{"compound": "tungsten dioxydifluoride", "space_group": "Cmcm, orthorhombic", "system": "electron carriers", "method": "HSE06+SOC", "thermoelectric power at room temperature and a carrier density of 1e+18 cm⁻³ [uV/K]": -581, "thermoelectric power at room temperature and a carrier density of 1e+19 cm⁻³ [uV/K]": -383, "thermoelectric power at room temperature and a carrier density of 1e+20 cm⁻³ [uV/K]": -186, "thermoelectric power at room temperature and a carrier density of 1e+21 cm⁻³ [uV/K]": -35}
{"compound": "SrBi6O4(PO4)4", "space_group": "P-1, triclinic", "system": "electron carriers", "method": "r2SCAN+SOC", "thermoelectric power at room temperature and a carrier density of 1e+18 cm⁻³ [uV/K]": -681, "thermoelectric power at room temperature and a carrier density of 1e+19 cm⁻³ [uV/K]": -482, "thermoelectric power at room temperature and a carrier density of 1e+20 cm⁻³ [uV/K]": -285, "thermoelectric power at room temperature and a carrier density of 1e+21 cm⁻³ [uV/K]": -95}